Calculated properties

crystal; system; functional; remark; core-level Ir 4f7/2 binding energy (from the Fermi level, calibrated to one measured line) [eV]; core-level Ir 4f7/2 binding-energy shift (relative to the substrate's own line) [eV]; initial-state part of the Ir 4f7/2 shift (relative to the substrate's own line) [eV]; final-state (screening) part of the Ir 4f7/2 shift (relative to the substrate's own line) [eV]
pristine Ir(111); "surface Ir atom (bonded to 9 Ir, and to Cl of the adsorbate; 0.1 Å above the adsorbate-free surface's top heavy atom; one of 2 alike) beside intact adsorbed WCl5, adsorbed at a surface density of 0.98 × 10¹⁴ per cm²"; r2SCAN ΔSCF on r2SCAN+rVV10 geometries; its lab check passed, but had no case like this; 60.61; -0.20; -0.36; 0.16